Simulation summary

According to r2SCAN+rVV10 with HSE06 band edges, the Fd-3m Lu2Sn2O7(110)/R3m GeTe(11-20) heterojunction, fit 2 has a valence band offset (Lu2Sn2O7 relative to GeTe) of -3.12 eV and a conduction band offset (Lu2Sn2O7 relative to GeTe) of 0.622 eV. At the r2SCAN+rVV10 with HSE06 band edges level, I4/mmm Ba2PbO4(001) on Pm-3m SrTiO3(100) shows a valence band offset (Ba2PbO4 relative to SrTiO3) of -0.487 eV and a conduction band offset (Ba2PbO4 relative to SrTiO3) of -1.41 eV. According to r2SCAN+rVV10 with HSE06 band edges, the I41/a CaZnF4(001)/Fm-3m MgS(100) heterojunction has a valence band offset (CaZnF4 relative to MgS) of -3.31 eV and a conduction band offset (CaZnF4 relative to MgS) of 0.675 eV. At the r2SCAN+rVV10 level, the R-3m CaCN2(11-20)/P63/mmc MoSe2(0001) interface, fit 2 shows a work of separation W_sep of 0.347 J m⁻², a minimum interfacial distance of 3.15 angstrom and an interface dipole (ID) of -0.259 eV.